First-principles data

Task: estimate the r2SCAN+U result for TlW(PO4)2 (space group P-1, triclinic).
Answer: electron DOS effective mass 1.8 m_0, conduction-band effective DOS at 300 K 6.3e+19 cm⁻³, energy distance to the next-lowest conduction band with the same spin orientation 0.39 eV, energy separation to the opposite-spin conduction band minimum 0.49 eV, hole eff. mass 6.4 m_0 and mh* (DOS) 5.7 m_0

Task: estimate the r2SCAN+U result for FeVO4 (space group Cmcm).
Answer: electron DOS effective mass 4.3 m_0, conduction-band effective DOS at 300 K 2.3e+20 cm⁻³, energy distance to the next-lowest conduction band with the same spin orientation 0.00 eV, hole eff. mass 2.1 m_0, mh* (DOS) 2.1 m_0 and Nv at 300 K 7.7e+19 cm⁻³